recoiling thallium atom in −0.2%-strained GaAs | PBEsol Born-Oppenheimer dynamics with relativistic knock-on kinematics | threshold electron energy for displacement: 504 keV
recoiling indium atom in +2%-strained GaAs | PBEsol Born-Oppenheimer dynamics with relativistic knock-on kinematics | threshold electron energy for displacement: 320 keV
recoiling cadmium atom in +1.5%-strained InP | PBEsol Born-Oppenheimer dynamics with relativistic knock-on kinematics | threshold electron energy for displacement: 239 keV
recoiling thallium atom in −2.5%-strained InSb | PBEsol Born-Oppenheimer dynamics with relativistic knock-on kinematics | threshold electron energy for displacement: 415 keV
Tl knocked out of Si at −1% strain | VASP (LDA) | threshold electron energy for displacement: 761 keV | EFP: 6.02 eV | activation energy for return: 1.12 eV | relaxation volume per defect pair: -13.9 Å^3
In knocked out of InAs at +2.5% strain | PBEsol Born-Oppenheimer dynamics with relativistic knock-on kinematics | threshold electron energy for displacement: 266 keV
recoiling thallium atom in −0.2%-strained InP | VASP (LDA) | threshold electron energy for displacement: 605 keV | EFP: 4.82 eV | activation energy for return: 0.364 eV | relaxation volume per defect pair: -9.98 Å^3
recoiling aluminum atom in +2%-strained GaAs | PBEsol Born-Oppenheimer dynamics with relativistic knock-on kinematics | threshold electron energy for displacement: 81.4 keV
Si knocked out of SiC at −1% strain | PBEsol Born-Oppenheimer dynamics with relativistic knock-on kinematics | threshold electron energy for displacement: 254 keV
In primary knock-on atom in InP | VASP (LDA) | threshold electron energy for displacement: 380 keV | EFP: 4.60 eV | activation energy for return: 0.534 eV | relaxation volume per defect pair: -8.39 Å^3
recoiling germanium atom in −2%-strained SiC | PBEsol Born-Oppenheimer dynamics with relativistic knock-on kinematics | threshold electron energy for displacement: 527 keV
recoiling cadmium atom in −1%-strained GaP | VASP (LDA) | threshold electron energy for displacement: 373 keV | EFP: 4.50 eV | activation energy for return: 0.411 eV | relaxation volume per defect pair: -7.34 Å^3